Computed values

formula, space group, system, experimental value, functional, remark, result
Al3As2Sb, P3m1, +1.5% biaxial strain in the (10-10) plane, -, GGA-PBEsol, -, min. optical phonon freq. at Γ (imag. as negative) 51.67 cm^-1
BiTeCl, -, "atomically thin sheet, +1.6% uniaxial strain along the shortest lattice vector", -, SCAN, doubtful, ionization energy 6.09 eV
V₂WCrN₂, #99, -, -, PET-OMat-S (machine-learned potential), -, formation enthalpy -0.67 eV/atom
Sc₅AlN₆, #12, -1% uniaxial deformation along [100], -, GGA-PBE, -, largest N–ligand distance in the first coordination shell 2.268 angstrom; average transverse strain 0.186 %
orthorhombic LaLuO₃, -, -, -, GGA-PBEsol, -, electron effective mass 1.89 mₑ
CGe₂Si₅, #160, -, -, SevenNet-0 (machine-learned potential), -, atomic volume 18.0 Å³/atom
wurtzite GaN, #186, under biaxial strain of +1% in the (0001) plane, -, SevenNet-l3i5 (machine-learned potential), -, energy relative to the unstrained structure 2.873 meV per atom; average of the two in-plane principal stresses (tension taken as positive) 3.851 GPa
zincblende CuBr, -, under biaxial strain of +2% in the (111) plane, unstrained CuBr (F-43m): hole mass 1.4 m_e (weighted average), r²SCAN, -, hole conductivity effective mass (directional harmonic mean) 0.656 mₑ; energy relative to the unstrained structure 3.789 meV per atom; average of the two in-plane principal stresses (tension taken as positive) 1.442 GPa